Simulation summary

An O atom (bonded to 4 In; to 3 In without the defect; 2.63 Å from the defect) at an O vacancy holding two H (charge 0; as two H on metals; the missing O was bonded to 4 In; nearest metals In at 2.1 Å, In at 2.2 Å, In at 2.7 Å, In at 3.0 Å and In at 3.5 Å) in amorphous oxide of In and Zn in the atomic ratio 2:1 was studied in r2SCAN (remark: not checked against measurements; a learned potential made the glass; the structure isn't a minimum in HSE06; with the core hole its sign may differ), where its initial-state O 1s core-level binding energy shift relative to the O average in the defect-free film equals -0.06 eV and its initial-state ΔBE(O 1s) vs. the same atom without the defect equals 0.13 eV.

the gas-phase reaction Hdmpd → dmpd + H (Hdmpd: 2,4-dimethyl-1,3-pentadiene, dmpd: 2,4-dimethylpentadienyl) was studied in ωB97M(2)//PBE0-D3(BJ) (remark: not checked against measurements), where its molar reaction enthalpy at 298 K equals 354.0 kJ/mol.

gaseous InBr3(PMe3)⁻ (doublet, anion of: tribromo(trimethylphosphine)indium) was studied in ωB97X-D3(BJ), where its In(center)–Br(ligand) distance equals 2.696 Å, its In–P distance equals 2.629 Å, its θ(Br–In–Br) equals 118 degrees, its minimum bond angle θ(Br–In–P) equals 82 degrees and its θ_max(Br–In–P) equals 83 degrees.

adsorbed layer of H atoms on Rh(211) (surface cell area 1.07 nm²) was studied in rev-vdW-DF2 (remark: lies above a mixture of thinner and denser layers in rev-vdW-DF2), where its eΦ at an adsorbate coverage of 15.0 per nm² equals 5.66 eV and its Bader net charge per adsorbed species (mean) at 15.0/nm² equals -0.13 e.